DFT results

compound  symmetry  system  method  remark  result
amorphous 1:3:6 indium-gallium-zinc oxide  -  O atom (bonded to 1 Ga and 2 Zn; 3.05 Å from the defect) at an O vacancy (charge +2; the missing O was bonded to 1 Ga and 3 Zn; nearest metals Zn at 1.9 Å, Zn at 2.4 Å, Ga at 2.8 Å, Zn at 3.0 Å and Zn at 3.1 Å)  r2SCAN  such values missed their lab check; a learned potential made the glass  quadrupole coupling C_Q of ¹⁷O 6.04 MHz; field-gradient asymmetry η 0.32
wurtzite aluminum nitride  -  aluminum vacancy defect, total magnetic moment 1 μB for q = -2 and 0 μB for q = -3, metastable configuration at q = -2  DD-r2SCAN  such values missed their lab check  emission width at 0 K (electron capture at charge -2) 0.59 eV; emission width at 0 K (hole capture at charge -3) 0.53 eV
titanium disilicide  Fddd  titanium self-interstitial, (Ti-Si)_Si dumbbell interstitial, lowest in energy of the dumbbells found, a < b < c axis convention  PBEsol + dilute-defect thermodynamics  not checked against measurements  effective (Arrhenius) formation energy at 300 °C (stoichiometric crystal) 4.09 eV; effective (Arrhenius) formation energy at 300 °C (0.2 at.% excess Si) 5.97 eV; effective (Arrhenius) formation energy at 300 °C (0.2 at.% excess Ti) 2.40 eV
deposition of Mo(s) from MoF5(g) and 5/4 N2H4(g), releasing 5/4 N2(g) and 5 HF(g)  -  -  ωB97M(2) with measured sublimation enthalpies  the same calculation in ωB97M-V missed its lab check  reaction enthalpy at 298 K -1.61 eV